Simulation summary

Within DFT-PBEsol, ZrSc2Al9 (P-3m1) is found to have a transverse speed of sound in a polycrystal of 4.591 km/s and an elastic Debye temperature of 588.3 K.
Pd<sub>9</sub>In<sub>2</sub>Sn (P-3m1) was studied in PET-OMat-S (machine-learned potential), where its transverse speed of sound in a polycrystal equals 1.921 km/s and its elastic Debye temperature equals 253.5 K.
Within DFT-PBEsol, Zn<sub>3</sub>PCl<sub>3</sub> (Pm) is found to have a transverse speed of sound in a polycrystal of 2.037 km/s and an elastic Debye temperature of 235.6 K.
Within DFT-PBEsol, In4PTe3 (Pm-3m) is found to have a transverse speed of sound in a polycrystal of 1.901 km/s and an elastic Debye temperature of 211.2 K.
Within PET-OMat-S (machine-learned potential), Ba<sub>2</sub>SrIn<sub>3</sub>Sn<sub>3</sub>H<sub>3</sub> (R3) is found to have a transverse speed of sound in a polycrystal of 2.038 km/s and an elastic Debye temperature of 225.3 K.
Within DFT-PBEsol, K<sub>2</sub>CuBi (Cmcm) is found to have a transverse speed of sound in a polycrystal of 1.336 km/s and an elastic Debye temperature of 138.5 K.
Within DFT-PBEsol, K2PbSTe (P21/m) is found to have a transverse speed of sound in a polycrystal of 1.332 km/s and an elastic Debye temperature of 131.6 K.
Within DFT-HSE06, Ag<sub>3</sub>Tl<sub>2</sub>BiO<sub>6</sub> (C2/m) is found to have a transverse speed of sound in a polycrystal of 1.652 km/s and an elastic Debye temperature of 216.7 K.
Within DFT-PBEsol, KTlZn<sub>2</sub>F<sub>6</sub> (Fm-3m) is found to have a transverse speed of sound in a polycrystal of 2.398 km/s and an elastic Debye temperature of 334.9 K.
Within SevenNet-l3i5 (machine-learned potential), KRb3Br3ClF4 (Amm2, no. 38) is found to have a transverse speed of sound in a polycrystal of 1.392 km/s and an elastic Debye temperature of 153.6 K.
Within PET-OMAD-S (machine-learned potential), K<sub>4</sub>CdAsP (R3m) is found to have a transverse speed of sound in a polycrystal of 1.757 km/s and an elastic Debye temperature of 176.5 K.
Within PET-OMat-S (machine-learned potential), InGaS<sub>2</sub>Te (Cc) is found to have a transverse speed of sound in a polycrystal of 1.726 km/s and an elastic Debye temperature of 183.8 K.
Cs<sub>2</sub>Rb<sub>6</sub>Te<sub>3</sub>Se (Fmm2) was studied in SevenNet-0 (machine-learned potential), where its transverse speed of sound in a polycrystal equals 1.174 km/s and its elastic Debye temperature equals 104.3 K.
HfSn<sub>2</sub>GeO<sub>8</sub> (Cmm2) was studied in DFT-r2SCAN, where its transverse speed of sound in a polycrystal equals 3.831 km/s and its elastic Debye temperature equals 563.7 K.
ScIn<sub>2</sub>N<sub>3</sub> (Immm) was studied in DFT-PBEsol, where its transverse speed of sound in a polycrystal equals 3.820 km/s and its elastic Debye temperature equals 550.1 K.
Within DFT-PBEsol, Sc<sub>4</sub>Au<sub>4</sub>Sn<sub>3</sub>Ge (P-43m) is found to have a transverse speed of sound in a polycrystal of 2.328 km/s and an elastic Debye temperature of 278.3 K.